* ferroelectric lithium niobate, Fe_Li: HSE distance from the Fe atom to its nearest neighbour, O (charge +3) 1.84 Å, displacement of the Fe atom from the lattice site (charge +3) 0.18 Å, distance from the Fe atom to its nearest neighbour, O (charge +2) 1.97 Å, displacement of the Fe atom from the lattice site (charge +2) 0.08 Å, distance from the Fe atom to its nearest neighbour, O (charge +1) 2.08 Å, displacement of the Fe atom from the lattice site (charge +1) 0.10 Å